At the r2SCAN+rVV10 level, the etch step HBr(g) → Br (on 1 Al and 2 Ni) + H (on 1 Al and 1 Ni) (HBr breaking its H-Br bond) on clean NiAl(110) surface (cell area 0.92 nm²) shows a bromine-hydrogen distance in the transition-state geometry, for the bond that breaks of 1.56 Å and a lower bound on the imaginary frequency of the transition state of 73 cm^-1.
According to r2SCAN+rVV10, the reaction Br* + H* → HBr(g) (recombinative desorption) at two neighbouring top atoms (Ge-Br and Ge-H) on otherwise H-saturated Si(111) (surface supercell of 1.15 nm²) has a TS distance between the Br and H atoms that become bonded of 1.53 Å, a transition-state interatomic distance of the Ge–H bond broken in the reaction of 2.06 Å, a transition-state interatomic distance of the Ge–Br bond broken in the reaction of 3.57 Å and a lower bound on the imaginary frequency of the transition state of 108 cm^-1.